Simulation summary

At the PBEsol on HSE06 geometries level, a cobalt dopant on a titanium site in rutile titanium(IV) oxide (charge -1, spin 2, about D2h symmetry, nucleus: Ti with 6 O at 1.90 to 1.99 Å, 2.93 Å from the atom with the most spin, mean of 2 alike) (remark: hardly checked against measurements for such a metal; the ground state is unsure) shows an isotropic ⁴⁷Ti hyperfine coupling a of 0.49 MHz and an axial ⁴⁷Ti hyperfine coupling b (A∥ = a + 2b) of -0.15 MHz.